First-principles data

r²SCAN+D3(BJ) gives substitutional Bi on the Se site (site 5 of 7) in Hf2 Se7 Ta2 Te1 [Pm] (1 out of 14) a unit cell dimension a of 6.235 Å, a cell length b of 3.643 Å, a lattice parameter c of 12.91 Å, a ⟨d⟩ from the doped site to its 3 NNs of 3.030 Å and a ΔV/V (per-atom volumes) of 0.649 %.
r²SCAN+SOC gives intermetallic TiNb₂Ga₄ [I4/mmm] a mean density of states in a window of roughly ±0.4 eV centred on EF of 0.380 states/eV per atom.
PBEsol gives a neutral Ge vacancy in Si4GeSn3 [Pmm2] (32-atom cell, from the pure elements) a ΔEf of 1.63 eV.
r2SCAN gives substitutional Ir on the Co site (next to 9 Co and 3 Mo) in intermetallic MoRu₆Co₃ [P3m1] (x_Ir = 11.1%) a mean density of states in a window of roughly ±0.4 eV centred on EF of 0.914 states/eV per atom, a spin polarization around the Fermi energy of -14.98 %, a net μ_spin per cell of 14.41 μB and a maximum local spin moment of 1.887 μB.
PBEsol gives substitutional Si on the Ga site (4-fold site) in Al4 Ga2 N3 P3 [Cm] (1 out of 4) a ΔE_sub of 0.36 eV.
SevenNet-l3i5 (machine-learned potential) gives a neutral Ag vacancy (site 2 of 7) in intermetallic Ag₁₄GaSn [Amm2] (vs. pure elements, 32 atoms/cell) a ΔEf of 0.76 eV.
vdW-DF3-opt2 gives intermetallic SrAu₂Ag₂ [I4/mmm] (remark: doubtful: it includes the strain energy of another functional's geometry) a ΔEf of -0.39 eV/atom.
PBE0 predicts that Zn substituting for Ta in B-Ta2O5 [C2/c] (1 in 12) (remark: doubtful) has a computed widest gap in the density of states around EF of 2.838 eV. Measurements on undoped Ta2O5 (phase not stated) find a band gap of 3.9 eV.
r²SCAN+rVV10 gives the (11-20) surface of Pb2TaRuO6 [R-3] (11.3 Å film) a VBM depth below vacuum of 4.68 eV.
PBEsol gives La7LuSi8O28 [P1] an εs of 12.6.
BEEF-vdW gives substitutional Pt on the Al site in Ta₃AlC₂ MAX phase (1 out of 8) (remark: doubtful: it includes the strain energy of another functional's geometry) a ΔE_sub of 0.40 eV.
rev-vdW-DF2 predicts that a nanosheet of Sb3 Sc1 Se4 Te2 [Cm] (1 ML) (remark: doubtful) has a VBM depth below vacuum of 5.84 eV.
HSE06 predicts that substitutional P on the N site (next to 1 C) in MnC₄N₆ (manganese dicyanamide) [P4₂/mnm] (1 out of 24) (remark: not the ground state) has a ΔE_sub of 1.73 eV.
MACE-MPA-0 (machine-learned potential) predicts that substitutional Ni on the Pd site in intermetallic MgPd₂Au₅ [Pbam] (1 out of 8) has a ΔE_sub of 0.80 eV.
r2SCAN gives the (112̄0) facet of cadmium mercury telluride (Cd₃HgTe₄) [P3m1] (6.9 Å thin film) an electron affinity χ of 3.67 eV.
HSE06 gives a neutral Sn-on-Cu antisite defect in a sheet of copper tin bromide (Cu₂SnBr₆) (vs. pure elements, 36 atoms/cell) (remark: doubtful: it includes the strain energy of another functional's geometry) a ΔEf of 0.31 eV.
LDA predicts that the (100) facet of CaTiF₆ (calcium hexafluorotitanate) [C2/m] (12.3 Å thin film) has a VBM depth below vacuum of 9.49 eV.
vdW-DF2 gives Zn substituting for Pt in 1T-PtS2 [P-3m1] (1 in 9) (remark: doubtful: the moment doesn't fit the electron count, so bands are partly filled on this k-mesh) a net μ_spin per cell of 0.591 μB and a maximum local spin moment of 0.065 μB.
r2SCAN gives a neutral Ni vacancy (next to 8 Ni and 4 Sb) in CoNi6Sb [P4/mmm] (32-atom cell, from the pure elements) a ΔEf of 0.27 eV.
r2SCAN gives the (100) facet of strontium calcium antimonide (SrCaSb) [I4/mmm] (12.1 Å thin film) an average nearest-neighbor distance of 3.284 Å, a film thickness (nucleus to nucleus) of 10.48 Å and a shortest interatomic distance of 3.123 Å.
r2SCAN gives intermetallic Mg₅PdIn₂ [I4/mmm] a mass per unit volume of 4.723 g/cm3, an average nearest-neighbor distance of 3.040 Å, a unit cell dimension a of 6.156 Å, a lattice parameter c of 8.490 Å, a mean Pd–neighbor distance (12 nearest neighbors) of 3.053 Å and a mean Mg–neighbor distance (12 nearest neighbors) of 3.053 Å.
PBEsol predicts that an intermetallic Rh₅CoAl₄(110) slab [P4/mmm] (4.2 Å thin film) has a magnetic moment of 0.27 Bohr magnetons per atom.
MACE-MPA-0 (machine-learned potential) predicts that intermetallic SrAg₂AuGa₄ [I4/mmm] has a shear sound speed (polycrystalline) of 1.322 km s⁻¹ and a Debye temperature from elastic constants of 159.2 K.
PET-MAD-S 1.6 (machine-learned potential) predicts that intermetallic TaMo₅ [C2/m] has a G_VRH of 92.61 GPa, an E_VRH of 236.4 GPa, an isotropic Poisson ratio (VRH) of 0.276, a speed of sound (longitudinal, polycrystalline) of 5.129 km s⁻¹, a shear sound speed (polycrystalline) of 2.852 km s⁻¹ and a Debye temperature from elastic constants of 374.8 K.
HLE17 predicts that substitutional N on the O site in Cs₂PuO₂Cl₄ (cesium plutonyl chloride) [C2/m] (x_N = 12.5%) has a net μ_spin per cell of 9.023 μB and a maximum local spin moment of 3.558 μB.
PBEsol predicts that intermetallic Mn₅NiCo₄ [P4/mmm] has a mean density of states in a window of roughly ±0.4 eV centred on EF of 0.876 states/eV per atom, a spin polarization around the Fermi energy of 57.16 % and a maximum local spin moment of 3.146 μB.
PBEsol gives substitutional Ge on the Al site (site 2 of 3) in Al3 As4 In4 P3 [Cm] (1 out of 9) (remark: doubtful) a net μ_spin per cell of 0.109 μB and a maximum local spin moment of 0.015 μB.
HSE06 gives the (100) surface of Al2PAs [Pca21] (6.8 Å film) a computed electronic band gap of 2.42 eV.
HSE06 gives dysprosium nickel antimonide (DyNiSb₂) [P4/nmm] a computed electronic band gap of 0.00 eV.
MACE-MPA-0 (machine-learned potential) predicts that VCr2Fe6 [Immm] has a V/N of 11.9 A^3/atom.
HSE06 predicts that an intermetallic Mg₃Sc₄Hf(110) slab [P4/mmm] (6.8 Å thin film) (remark: doubtful: it includes the strain energy of another functional's geometry) has a surface energy σ of 1.22 J/m².
r2SCAN gives substitutional vanadium on the Nb site in intermetallic NbNi₅ [F4̄3m] (1 out of 4) a ΔE_sub of 1.14 eV.